{"formula": "a-Ti0.50Si0.50/Si (contact sample 11, dopant: Sb_Si, plane 4, site 1, NN: 4 Si)", "xc": "r²SCAN", "volume added by the dopant [Å³]": 8.86, "energy left once the dopant is taken out [eV]": 0.00071, "volume change left once the dopant is taken out, in size [Å³]": 0.20}
{"formula": "O-covered Sc(0001) under a strain of -2.5%", "xc": "the mean of r2SCAN and BEEF-vdW", "O adsorption energy at 1/4 ML [eV]": -6.36, "O adsorption energy from 1/4 to 1/2 ML [eV]": -6.37, "O adsorption energy from 1/2 to 1 ML [eV]": -6.39, "change in work function at 1/4 ML [eV]": 0.03, "energy of swapping the top two layers under oxygen [eV/atom]": 0.00}
{"formula": "insertion of SiHCl into the H3Si–SiH3 bond", "xc": "ωB97M-V (Psi4, def2-TZVPD, basis: jun-cc-pV(Q+d)Z)", "insertion barrier [kJ/mol]": 18.99, "reaction energy [kJ/mol]": -176.04, "singlet-triplet gap of the attacker [kJ/mol]": 159.71}
{"formula": "a-Ti0.50Si0.50/Si (contact sample 14, dopant: Se_Si, plane 3, site 4, NN: 4 Si)", "xc": "r²SCAN", "volume added by the dopant [Å³]": 8.05, "energy left once the dopant is taken out [eV]": 0.00027, "volume change left once the dopant is taken out, in size [Å³]": 0.0031}
{"formula": "O-covered Cu(111) under a strain of +6%", "xc": "PET-MAD (a learned potential)", "O adsorption energy at 1/4 ML [eV]": -2.98, "O adsorption energy from 1/4 to 1/2 ML [eV]": -1.91, "O adsorption energy from 1/2 to 1 ML [eV]": -0.215, "upright O vibration at 1/4 ML [cm⁻¹]": 394}
{"formula": "N migration along the Si⁰-Si²⁺-O path at the Si(001)/SiO2 interface under +2.0% strain (model B, entry 35, Si-Si bond length 2.42 Å, Si-O-Si bond angle 145°)", "xc": "PET-MAD (a learned potential)", "energy change in the hop [eV]": 4.02, "migration barrier [eV]": 4.58}
{"formula": "Ru (20-21) GB whose interstitial sites 1 and 3 are occupied by S and O solutes respectively", "xc": "PET-MAD (a learned potential)", "segregation energy per defect [eV]": -0.953, "boundary energy [J/m²]": -0.45, "excess volume [Å]": 0.824}
{"formula": "oxygen chemisorbed on a one-atom-thick titanium overlayer on iridium on the (111) face of platinum at +0.6 percent strain", "xc": "HSE06 (our DFT code, layers: 4)", "O adsorption energy at 1/4 ML [eV]": -7.08, "change in work function at 1/4 ML [eV]": 0.30}
{"formula": "gallium in place of germanium at site 13, coordinated to 8 Ti and 1 Si, inside the amorphous Ti0.50(Si,Ge)0.50 layer contacting the Si0.5Ge0.5 substrate (sample 3)", "xc": "r2SCAN (VASP, relaxed)", "segregation energy from the bulk [eV]": -0.118, "shift of the electron barrier [eV]": 0.00168, "volume added by the dopant [Å³]": 0.391}
{"formula": "insertion of SiF2 into the H3Ge–OSiH3 bond", "xc": "OrbMol (a learned potential, on PBE0 structures)", "binding energy of the complex [kJ/mol]": 41.20, "insertion barrier [kJ/mol]": -3.88, "reaction energy [kJ/mol]": -221.97}
{"formula": "O hopping along Si⁰-Si²⁺-NH(for O) at a Si(001)/SiO2 interface, model B (entry 10: Si-Si 2.33 Å, Si-O-Si 137°) at +2.0% strain with charge +1", "xc": "PET-MAD (a learned potential)", "formation energy relative to the atom in crystalline Si and a host with the same charge [eV]": -1.06, "energy change in the hop [eV]": 4.10}
{"formula": "Σ3(112) GB in Mo with interstitial C (site 2) and a vacancy at the compressed site, in a 2× supercell", "xc": "r²SCAN", "segregation energy per defect [eV]": -1.27, "excess volume [Å]": 0.641}
{"formula": "Σ3(111) grain boundary in Cu, second form, with S in hole 1 and its roomy atom taken out and its tight atom taken out, in a 4-fold cell", "xc": "PET-MAD (a learned potential)", "segregation energy per defect [eV]": -0.488, "boundary energy [J/m²]": 0.756, "excess volume [Å]": 1.01}
{"formula": "Σ13(510) grain boundary in molybdenum with one oxygen atom occupying interstice 1 and another replacing the host atom at the expanded site", "xc": "r²SCAN", "segregation energy per defect [eV]": -2.09, "boundary energy [J/m²]": -0.687, "excess volume [Å]": 1.34}
{"formula": "oxygen on W(110), after 3 L of O2 at 350 K", "xc": "kinetic Monte Carlo on the mean of r2SCAN and BEEF-vdW", "oxygen coverage [ML]": 0.30}
{"formula": "sample 4 of silicon contacted by amorphous Co0.50Si0.50 with the Si atom at site 3 of plane 1 (adjacent to 3 Co and 2 Si) replaced by B", "xc": "r2SCAN (VASP, relaxed)", "segregation energy from the bulk [eV]": 0.292, "shift of the electron barrier [eV]": 0.129, "volume added by the dopant [Å³]": -8.51}